Simulation summary

HfO2 with the monoclinic P21/c structure, Ni acceptors on 9.38% of the cation sublattice, O-site vacancies (4.69%) providing charge compensation, zero pressure, one Hf29Ni3O61 SQS | r²SCAN+rVV10 (remark: an electronic state is unsure) | density ρ 9.619 g/cm3 | ω_eff of the polar phonons 344 cm^-1